Task: estimate the rev-vdW-DF2 result for the reaction Ir(MeCp)(cod)* → Ir(MeCp)* + cod* on Ir(100) (cod: 1,5-cyclooctadiene) (remark: this method puts whole depositions too far uphill).
Answer: reaction energy (each species adsorbed separately) -3.52 eV

Task: estimate the r2SCAN molecular dynamics result for one impact of a neutral 25 eV Ar atom on bare Ru(0001) (incident along the normal, on a line that passes 0.77 Å from Ru at the top and 1.30 Å from Ru 2.0 Å below the top, slab at 0 K, depths below the host's highest atom, negative above it) (remark: one trajectory, not a mean).
Answer: depth of the projectile (at 37.7 fs) -1.10 Å, depth of the projectile (at 48.3 fs) -1.38 Å, depth of the projectile (at 67 fs) -2.36 Å, depth of the projectile (at 75.8 fs) -2.87 Å, depth of the projectile (at 84.5 fs) -3.39 Å and depth of the projectile (at 102 fs) -4.43 Å

Task: estimate the DFT-r2SCAN result for substitutional Mo on the Si sublattice paired with a single Si vacancy in moly disilicide (MoSi$_{2}$) [I4/mmm, no. 139] (remark: this method missed its lab check on diffusion in compounds; a lower path may exist; uses lower magnetic states in which it wasn't relaxed; may not be converged with the cell's size).
Answer: activation energy of diffusion, formation plus migration (along c, stoichiometric crystal at 300 °C) 8.94 eV

Task: estimate the DFT-r2SCAN result for a Zn atom (bonded to 5 O; 3.54 Å from the defect) at an O vacancy holding one H (charge +1; as H on metal; the missing O was bonded to 1 In and 2 Ga; nearest metals Ga at 1.7 Å, In at 2.7 Å, Ga at 2.9 Å, Ga at 3.0 Å and Zn at 3.1 Å) in amorphous InGaZnO_x (In/Ga/Zn molar ratio 1/2/1) (remark: not checked against measurements; a learned potential made the glass; without the cell's charged background, about 0.2 eV higher per unit of positive charge; with the core hole its sign may differ).
Answer: initial-state Zn 1s binding-energy shift (relative to its element's mean in the defect-free film) -0.61 eV and initial-state Zn 1s binding-energy shift (relative to the same atom without the defect) -0.30 eV

Q: What does ωB97M-V//ωB97X-D3(BJ) give for gaseous SeMe(OtBu) (name: (tert-butoxo)(methyl)selenium) (remark: not checked against measurements)?
A: The vertical ionization energy is 8.21 eV, the adiabatic ionization energy is 7.69 eV and the adiabatic electron affinity is 0.36 eV.

Q: What does r2SCAN-D4/SMD//B3LYP-D4 with 12 explicit outer waters give for the acid ionization of [B(H$_{2}$PO$_{4}$)(OH)$_{2}$(H$_{2}$O)] to [B(HPO$_{4}$)(OH)$_{2}$]⁻ and H⁺ with loss of H$_{2}$O in aqueous solution (ligand, in any protonation state: phosphate) (remark: the same calculation in ωB97M-V/SMD missed its lab check; the method's mean absolute error on like measurements is 2.6 log units)?
A: The pKa at 25 °C is 0.6.

Q: What does DD-r2SCAN give for N on O's site next to Sn on In's site in InGaZnO4 [P2/m] (with its cations ordered, on the In site with 6 O neighbours at a mean 2.19 Å and the O site with 3 In + 1 Zn neighbours at a mean 2.12 Å, net spin 2 μB at charge +2 and 1 μB at charge +1, in a metastable form at charge +1) (remark: one charge is never the lowest (negative U); the pair isn't bound at some charges; such values missed their lab check)?
A: The vertical emission energy if radiative (electron capture at charge +2) is 1.90 eV, the vertical photoionization energy (electron release from charge +1) is 4.03 eV and the vertical photoionization energy (hole release from charge +2) is 2.18 eV.

Q: What does PBEsol ΔSCF on r2SCAN geometries give for a Sr–Ga defect pair (Sr$_\text{Zr}$–Ga$_\text{Zr}$) in m-zirconium oxide (charge -3, atom: Ga with 6 O at 1.87 to 2.24 Å, part of the defect) (remark: such values missed their lab check, which had only other elements)?
A: The core-level Ga 2p binding-energy shift (relative to Ga on Zr's site at charge -1) is -0.47 eV.

Q: What does r2SCAN+rVV10 give for the reaction Ta-N + H2S → Ta-SH + H-N of one molecule with one Ta-N bond in amorphous phase of Ta$_{3}$N$_{5}$ (at one 2.09 Å bond picked as typical, with the attacked Ta bonded to 5 N, and the leaving N to 4 Ta at angles of 97°, 99° and 148° to the bond, in the product) (remark: a learned potential made the glass; other bonds change too; the attacked bond doesn't fully break)?
A: The Bader charge of the attacked Ta is 2.47 e, the Bader charge of the leaving N is -1.58 e, the Bader charge of the molecule's S is -0.50 e and the Bader charge of the transferred H is 0.45 e.

Q: What does DFT-HSE06 give for Ag on the Si site (Ag$_\text{Si}$) in beta-carborundum (3C polytype, charge +1, spin 1, about C3v symmetry, nucleus: C with 3 Si at 1.85 to 1.88 Å and 1 Ag at 2.13 Å, with the most spin, mean of 3 alike)?
A: The isotropic ¹³C hyperfine coupling a is 20.0 MHz, the axial ¹³C hyperfine coupling b (A∥ = a + 2b) is 19.0 MHz, the net spin on the atom (in its Voronoi cell) is 0.417 electrons, the net s spin on the atom (in its PAW sphere) is 0.013 electrons and the net p spin on the atom (in its PAW sphere) is 0.225 electrons.

Task: estimate the DFT-HSE06 result for single Pd adatom on a freestanding 1T-HfSe$_{2}$ monolayer (remark: depends on the cell's size; the carrier is lower when delocalised; such values missed their lab check).
Answer: transition level above valence band (+2/+1) -0.44 eV, transition level below conduction band (+2/+1) 1.80 eV, transition level relative to the vacuum level (+2/+1) -6.58 eV, transition level above valence band (+1/0) -0.31 eV, transition level below conduction band (+1/0) 1.67 eV and transition level relative to the vacuum level (+1/0) -6.45 eV

Q: What does DFT-HSE06 give for a near-interface Si dangling bond with three N back-bonds at Si$_{3}$N$_{4}$ on both polar faces of Al$_{0.25}$Ga$_{0.75}$N (5.1 Å into the amorphous Si3N4 from interface 2, the N face, (000-1), of Al0.25Ga0.75N against Si3N4, total charge 0, reaction: among the atoms of Si-H + NH3, a step that breaks Si-H, Si-H and N-H and forms Si-H, Si-H and H-N) (remark: one path at one site in one model; a more direct path may be much lower; not checked against measurements)?
A: The energy of the transition state relative to the neutral passivated site alone and NH3 in the gas is 2.56 eV.

Task: estimate the optB86b-vdW on r2SCAN geometries result for Ir migration by the vacancy mechanism in Mo2C [Pbcn] (on Mo's site, paired with a vacancy of Mo, axes a < c < b, rich limits set by the pure elements or spontaneous vacancies, ignoring other compounds) (remark: the same calculation in r2SCAN missed its lab check; diffusion in real samples may be far faster).
Answer: activation energy of diffusion with equilibrium vacancies (Mo-rich) 5.03 eV and activation energy of diffusion with equilibrium vacancies (C-rich) 4.75 eV

Task: estimate the LC-ωPBE-D3(BJ)/SMD//B3LYP-D4 result for acid hydrolysis of the In–O bond in the In$_{2}$O$_{3}$ cluster model InCl$_{2}$(H$_{2}$O)-OIn(OH)$_{2}$(H$_{2}$O) by aqueous H$_{3}$O⁺ (3 further explicit waters, etchant at 1 mol/L, hydrolysis) (remark: this method missed its lab check; includes the metal's uptake of water; the metal may hold too few waters; forms with a further bridge, which can be much lower, were left out).
Answer: Gibbs energy of the reactant complex relative to the separated reactants (25 °C) -67.4 kJ/mol, Gibbs energy of the transition state relative to the separated reactants (In-O breaks, 25 °C) -30.4 kJ/mol and Gibbs energy of the product complex relative to the separated reactants (25 °C) -36.0 kJ/mol

Task: estimate the DFT-r2SCAN result for a Be–P defect pair (Be$_\text{i}$–P$_\text{N}$) in wurtzite gallium(III) nitride (charge +2, Cs symmetry, local vibrational mode: the 4th highest of 6, in a phonon gap) (remark: its lab check passed, but had no case like this).
Answer: harmonic wavenumber 472 cm-1

Task: estimate the DFT-HSE06 result for a vacancy–Lu defect pair (v$_\text{O}$–Lu$_\text{Hf}$) in monoclinic hafnium dioxide [P2$_{1}$/c, no. 14] (charge 0, spin 1/2, on the O site with 3 Hf at a mean 2.08 Å, about C1 symmetry, nucleus: Hf with 7 O at 2.04 to 2.25 Å, 3.38 Å from the atom with the most spin) (remark: hardly checked against measurements for such a metal; the orbital term is left out, and may be large; the isotropic part lacks core polarization).
Answer: principal ¹⁷⁷Hf hyperfine value (smallest in size) 15.6 MHz, principal ¹⁷⁷Hf hyperfine value (middle in size) 16.2 MHz and principal ¹⁷⁷Hf hyperfine value (largest in size) 17.2 MHz

Q: What does DD-r2SCAN give for a B–Au defect pair (B$_\text{Si}$–Au$_\text{Si}$) in elemental silicon-I (net spin 2 μB at charge 0 and 3 μB at charge -1) (remark: the spin is unsure; the pair isn't bound at some charges; such barriers missed their lab check, and real ones can be far lower)?
A: The classical capture barrier from the configuration-coordinate curves (electron capture at charge 0) is 0.78 eV, the Marcus capture barrier (electron capture at charge 0) is 0.80 eV and the Marcus capture barrier (hole capture at charge -1) is 0.61 eV.

Task: estimate the G0W0@ωB97X-D3(BJ)//ωB97X-D3(BJ) result for gaseous GaCl3(OMe2) (name: trichloro(dimethyl ether)gallium) (remark: not checked against measurements).
Answer: binding energy of occupied level 14 (counted from the highest, with levels of like energy grouped) 22.9 eV, binding energy of occupied level 15 (counted from the highest, with levels of like energy grouped) 24.2 eV, binding energy of occupied level 16 (counted from the highest, with levels of like energy grouped) 24.6 eV, binding energy of occupied level 17 (counted from the highest, with levels of like energy grouped) 24.7 eV, binding energy of occupied level 18 (counted from the highest, with levels of like energy grouped) 24.9 eV and binding energy of occupied level 19 (counted from the highest, with levels of like energy grouped) 27.4 eV

Q: What does transition-state theory with Eckart tunneling on ωB97M-V//ωB97X-D3(BJ) give for the gas-phase protolysis Ni(Me-amd)2 + HCOOH → Ni(Me-amd)(HCOO) + HMe-amd (HMe-amd: N,N'-dimethylacetamidine, Me-amd: N,N'-dimethylacetamidinate) (remark: this method missed its lab check on rates; spin-contaminated; overstated, as the saddle lies below the reactants)?
A: The log10 of the reaction probability per collision (100 °C, high-pressure limit) is -0.6, the log10 of the reaction probability per collision (200 °C, high-pressure limit) is -1.6, the log10 of the reaction probability per collision (300 °C, high-pressure limit) is -2.3 and the log10 of the reaction probability per collision (400 °C, high-pressure limit) is -2.7.

Q: What does LAK on r2SCAN geometries give for an O atom (neighbours In at 2.16 Å (which has 6 O), In at 2.20 Å (4 O), In at 2.30 Å (6 O), In at 2.32 Å (6 O); 3.62 Å from the defect) at an O vacancy holding one H (charge 0; as H on metal; the missing O was bonded to 3 In and 1 Zn; nearest metals In at 2.0 Å, In at 2.1 Å, In at 2.4 Å, Zn at 2.5 Å and Zn at 3.5 Å) in amorphous In-Ga-Zn oxide (In:Ga:Zn = 2:1:1) (remark: not checked against measurements; a learned potential made the glass; it may ionize in a larger cell; this form is never the stable one in HSE06)?
A: The isotropic ¹⁷O hyperfine coupling is -73.9 MHz, the principal ¹⁷O hyperfine value (smallest in size) is -63.5 MHz, the principal ¹⁷O hyperfine value (middle in size) is -64.0 MHz and the principal ¹⁷O hyperfine value (largest in size) is -94.3 MHz.

Task: estimate the ωB97M-V//r2SCAN+rVV10 result for EtOH adsorbed on fluorinated MgO(111), with 13.1 bridging F per nm² (coverage 1.09 per nm², intact) (remark: not checked against measurements).
Answer: adsorption energy (negative if bound) -0.26 eV

Q: What does DD-PBE0 give for interstitial H in amorphous In-Sn-Zn oxide (In:Sn:Zn = 1:1:1) (mean over sites, Fermi level at the conduction band minimum, against ½H2) (remark: a learned potential made the glass; not checked against measurements; some of its traps are shallow in r2SCAN, and may ionise in a larger cell)?
A: The formation energy (charge -1) is 0.46 eV.

Q: What does B3LYP-D4/C-PCM give for the first transition state in the aqueous cleavage of the Si-P bond of SiH2(OH)-PH2 (a cluster model of phosphorus-doped silicon) by HF2⁻ with NH4⁺ (3 further explicit waters, etchant at 1 mol/L, its parts already together, associative path; at this point: Si-F forms and 2 H transfers)?
A: The Si-P distance (bond to the leaving group) is 2.269 Å, the magnitude of the imaginary frequency is 139 cm-1, the Si-F distance (forming bond) is 2.492 Å and the angle between the forming bond and the bond to the leaving group is 77 degrees.

Q: What does r2SCAN on HSE06 geometries give for a F–F defect pair (F$_\text{O}$–F$_\text{O}$) in ordered Hf$_{0.5}$Zr$_{0.5}$O$_{2}$ [Pc, no. 7] (polar orthorhombic phase, Hf and Zr in alternate (001) planes, charge -1, spin 1/2, on the O site with 1 Hf and 2 Zr at a mean 2.11 Å and the O site with 1 Hf and 2 Zr at a mean 2.11 Å, about C1 symmetry) (remark: this charge is never the stable one)?
A: The net spin on all the F atoms is 0.10 electrons, the net spin on all the Hf atoms is 0.07 electrons, the net spin on all the O atoms is 0.21 electrons and the net spin on all the Zr atoms is 0.62 electrons.